Simulation summary

HSE06 run on reidite (O4SiZr), Sb replacing Si (SbSi), 1 in 8 finished: lattice parameter a = 4.795 Å, unit-cell parameter c = 10.50 Å, ⟨d⟩ from the doped site to its 4 NNs = 1.955 Å, relative change in volume per atom = 2.912 %
PBEsol run on SrVZnF6 (P312) finished: Hill-averaged shear modulus G_H = 21.87 GPa, E_Hill = 59.55 GPa, c11 = 103.6 GPa, c12 = 66.54 GPa, c13 = 59.57 GPa, c33 = 78.37 GPa